DFT results

hexagonal HoHg2 in P6/mmm, no. 191; DFT (r2SCAN); net spin magnetisation M_spin of the non-4f electrons with SOC: 0.17 μB per formula unit
monoclinic Ba4HoPt3O12 in C2/m, no. 12; DFT (r2SCAN); net spin magnetisation M_spin of the non-4f electrons with SOC: 0.62 μB per formula unit
cubic Tm4Os7Ge6 in Im-3m, no. 229; DFT (r2SCAN); net spin magnetisation M_spin of the non-4f electrons with SOC: 0.09 μB per formula unit
tetragonal Tm3Sb in P4_2/n, no. 86; r2SCAN+rVV10; net spin magnetisation M_spin of the non-4f electrons with SOC: 0.65 μB per formula unit
triclinic Tb6IrBr10 in P-1, no. 2; r2SCAN+rVV10; net spin magnetisation M_spin of the non-4f electrons with SOC: 0.87 μB per formula unit
triclinic Nd6IrBr10 in P-1, no. 2; r2SCAN+rVV10; net spin magnetisation M_spin of the non-4f electrons with SOC: 0.90 μB per formula unit
orthorhombic Sm3Ir in Pnma, no. 62; DFT (r2SCAN); net spin magnetisation M_spin of the non-4f electrons with SOC: 0.15 μB per formula unit
orthorhombic Tm3Pt in Pnma, no. 62; DFT (r2SCAN); net spin magnetisation M_spin of the non-4f electrons with SOC: 0.40 μB per formula unit
hexagonal Pr5Sn3 in P6_3/mcm, no. 193; DFT (r2SCAN); net spin magnetisation M_spin of the non-4f electrons with SOC: 0.78 μB per formula unit